Computed values

rhombohedral SrAl$_2$As$_2$ in R$\bar{3}$m, Ge$_{\mathrm{Al}}$ defect, 1 out of 14
functional: r²SCAN
a-axis length: 4.065 angstrom
lattice parameter c: 26.09 angstrom
average distance from the impurity site to the 4 nearest atoms: 2.606 angstrom
relative change in volume per atom: 0.382 %

monoclinic RuPtO$_4$ in P2$_1$/c
functional: r²SCAN
a-axis length: 5.502 angstrom
b: 4.495 angstrom
lattice parameter c: 5.505 angstrom

rhombohedral In$_2$Al$_5$As$_6$Sb in R3m, Si$_{\mathrm{As}}$ defect (site 3 of 6), dopant: Si, 4.17%
functional: r²SCAN
a-axis length: 4.124 angstrom
lattice parameter c: 71.75 angstrom
average distance from the impurity site to the 4 nearest atoms: 2.491 angstrom
relative change in volume per atom: -0.277 %

brownmillerite dicalcium aluminate, Na$_{\mathrm{Ca}}$ defect, 1 out of 8
functional: r²SCAN
a-axis length: 14.37 angstrom
b: 5.439 angstrom
lattice parameter c: 5.171 angstrom
average distance from the impurity site to the 7 nearest atoms: 2.459 angstrom
relative change in volume per atom: -0.449 %

tetragonal MgC$_2$ (magnesium acetylide) in P4$_2$/mnm, Cl$_{\mathrm{Mg}}$ defect, 1 out of 16
functional: HSE
a-axis length: 3.923 angstrom
lattice parameter c: 5.005 angstrom
relative change in volume per atom: 0.897 %

SrZrO3 in Pnma, Rb substituting for Sr, 1 in 8
functional: r²SCAN
a-axis length: 5.852 angstrom
b: 8.238 angstrom
lattice parameter c: 5.830 angstrom
average distance from the impurity site to the 8 nearest atoms: 2.914 angstrom
relative change in volume per atom: 1.191 %

monoclinic PbSnO$_3$ (lead metastannate) in C2/c, N$_{\mathrm{O}}$ defect (site 1 of 3), 1 out of 24
functional: r²SCAN
a-axis length: 9.969 angstrom
b: 5.776 angstrom
lattice parameter c: 9.998 angstrom
average distance from the impurity site to the 2 nearest atoms: 2.122 angstrom
relative change in volume per atom: 0.270 %

orthorhombic In$_3$N$_2$P in Cmc2$_1$, Pb$_{\mathrm{In}}$ defect (site 3 of 3), 1 out of 12
functional: GGA-PBEsol
a-axis length: 3.765 angstrom
b: 19.69 angstrom
lattice parameter c: 6.040 angstrom
average distance from the impurity site to the 2 nearest atoms: 2.304 angstrom
relative change in volume per atom: 1.738 %